We ran HSE06+D3(BJ) on TeSe2 [C2/m, monoclinic] ((100) in-plane biaxial strain of -4.5%, no out-of-plane cell relaxation) and found that its theoretical smallest direct gap is 1.445 eV, its energy relative to the unstrained cell is 37.31 meV/atom and its mean in-plane stress, positive in tension is -4.868 GPa. When MoW2Nb [Fm-3m, cubic] is calculated with GGA-PBEsol, the lowest optical phonon at the zone centre (negative if imaginary) is 165.2 cm⁻¹ and the electrons' mean free path at 300 K is 17.01 nm. When Al3PdZr2 [R-3m, rhombohedral] is calculated with GGA-PBEsol, the resistivity times mean free path, ρλ (along c) is 12.31 10⁻¹⁶ Ω m², the Poisson's ratio (Hill average) is 0.260, the longitudinal speed of sound in a polycrystal is 6.280 km/s, the transverse speed of sound in a polycrystal is 3.578 km/s and the elastic Debye temperature is 460.3 K. When Ag3ScAs2O8 [C2/m, monoclinic] (+3% uniaxial strain parallel to [010]) is calculated with HSE, the theoretical band gap is 2.7 eV. When Al6VNb [P4/mmm, tetragonal] is calculated with DFT-LDA, the theoretical band gap is 0.0 eV. We ran MS-B86bl on YNa2SbTe4 [P2/m, monoclinic] and found that its energy of formation is -0.9 eV/atom. We ran GGA-PBEsol on SnZnNa2Se3S [Cm, monoclinic] and found that its transverse speed of sound in a polycrystal is 1.231 km/s and its elastic Debye temperature is 138.2 K. We ran GGA-PBEsol on Ca3Na3P2Sb [P-62m, hexagonal] (with the lattice vectors of Na3Sr3P2Sb) (remark: without LO-TO splitting) and found that its top optical phonon is 219 cm-1.